Simulation summary

Crystal; Case; Functional; Remark; Arrhenius activation energy E_a with the adsorbed state as initial state, T = 250 °C [eV]; log10 A (s⁻¹), reaction from the adsorbed state, 250 °C; log10(k/s⁻¹) from the adsorbed state at 250 °C; log10(k_−1/s⁻¹) for the reverse step at 250 °C; log10 of the fraction of impinging molecules that react at 250 °C
amorphous SiO2 with 4.1 OH per nm²; reaction O-H* + Si(nPr)Cl3 → O-Si(nPr)Cl2* + HCl (Si(nPr)Cl3 = trichloro(propyl)silane), 1.45 nm² cell, gas at 10 Pa; transition-state theory on r2SCAN+rVV10; "this method missed its lab check on sticking probabilities; one patch of a glass that a learned potential made; the slab has a lower form"; 1.28; 11.4; -0.9; -3.2; -11.7